1. HfTeSe4, Cl-for-Se substitution (next to 2 Hf and 1 Te) in a sheet, 1 in every 24 substituted: r2SCAN lattice constant a 3.891 Å, lattice constant b 6.847 Å, height between the outermost atoms 3.188 Å, mean distance from the doped site to its 3 nearest neighbours 2.809 Å, change in area per atom 1.357 %
2. LaBa8 (space group I4/mmm), (100) slab, 6.3 Å thick film: vdW-DF3-opt2 (remark: doubtful: it includes the strain energy of another functional's geometry) surface energy 0.46 J/m²
3. Ru2Ba3O7 (space group I4/mmm), Cl-for-O substitution (site 2 of 3), dopant: Cl, 14.3%: PBEsol density of states within about 0.4 eV of the Fermi level 0.625 states/eV per atom, spin polarisation near the Fermi level -4.45 %, net spin moment of the cell 1.225 μB, largest spin moment on one atom 0.480 μB
4. Au6Pd3Mn2 (space group C2/m): r²SCAN-L theoretical band gap 0.00 eV
5. V2PtTe6, Sb-for-Te substitution (next to 1 Pt and 2 V) in a sheet, 1 in every 18 substituted: r2SCAN substitution energy 0.82 eV
6. Rh2Cr (space group P6_3/mmc): SCAN+rVV10 (remark: doubtful: it includes the strain energy of another functional's geometry) formation energy -0.03 eV per atom
7. inverse Heusler CoFe2Ge: PET-OMat-S (machine-learned potential) bulk modulus 199 GPa
8. Al5CoTaTi3 (space group P4mm), (110) slab, 4.0 Å thick film: PBEsol (remark: doubtful) work function 4.17 eV
9. Al3Ru4B2 (space group P4/mmm), neutral Al vacancy (next to 8 Ru), supercell size: 36 atoms, reference: pure elements: PBEsol (remark: doubtful) formation energy 3.62 eV
10. RhCoLa6C8 (space group P-1): r2SCAN density of states within about 0.4 eV of the Fermi level 0.329 states/eV per atom
11. La3PdSn3Ge2 (space group P-62m), (10-10) surface, 6.6 Å film: PBEsol density of states within about 0.2 eV of the Fermi level 0.582 states/eV per atom
12. cobalt pyrovanadate (space group C2/m), (010) slab, 12.7 Å thick film: PBEsol surface energy 0.50 J/m²
13. CaHCl2 (space group P-1), Te-for-Cl substitution (site 1 of 2), 1 in every 20 substituted: SCAN+rVV10 theoretical widest gap near the Fermi level 3.561 eV, theoretical gap between filled and empty levels 0.681 eV
14. RuUB4 (space group Cmmm), (010) slab, 9.3 Å thick film: PBEsol+SOC (remark: doubtful: it includes the strain energy of another functional's geometry) surface energy 3.15 J/m²
15. Zn5Cu6Ge (space group P2/m), neutral Cu vacancy (next to 4 Cu, 2 Ge and 6 Zn), 24-atom supercell: HSE06 density of states within about 0.4 eV of the Fermi level 0.210 states/eV per atom
16. GaAl2BAs4 (space group R3m), neutral As-on-Al antisite (site 2 of 2), 32-atom cell, from the pure elements: r2SCAN (remark: doubtful) formation energy 2.66 eV
17. SnZn3Ca4 (space group R-3m), Au-for-Zn substitution (8-fold site), 1 in every 12 substituted: PBEsol density of states within about 0.4 eV of the Fermi level 0.590 states/eV per atom
18. Cd3SSe2 (space group P3m1), Sb-for-Se substitution (site 4 of 4), dopant: Sb, 25%: r2SCAN theoretical gap between filled and empty levels 0.000 eV
19. Pd3Ge4 (space group R-3m), (11-20) slab, 3.9 Å thick film: HSE06 theoretical band gap 0.00 eV
20. chalcopyrite silver aluminum telluride, Ti-for-Al substitution, dopant: Ti, 25%: SCAN net spin moment of the cell 1 μB, largest spin moment on one atom 0.991 μB
21. Hf2CSe MAX phase, neutral Se-on-C antisite defect, 32-atom supercell: PBEsol density of states within about 0.4 eV of the Fermi level 0.283 states/eV per atom
22. Ni4Pt5Fe4 (space group I4/m): PET-OMat-S (machine-learned potential) elastic constant C44 131.8 GPa, Poisson's ratio (Hill average) 0.018, longitudinal speed of sound in a polycrystal 3.643 km/s, transverse speed of sound in a polycrystal 2.552 km/s, elastic Debye temperature 353.5 K
23. KLiHgF6 (space group P312), (11-20) surface, 8.1 Å film: mBEEF (remark: doubtful: the cells may differ in a second way, such as a distortion that only some of them made, so their differences needn't come from the stated change) electron affinity 8.03 eV
24. Zn11RhLa (space group P-1), neutral Zn vacancy (next to 2 La, 1 Rh and 9 Zn), supercell size: 26 atoms, reference: pure elements: PET-MAD-S 1.6 (machine-learned potential) formation energy 0.95 eV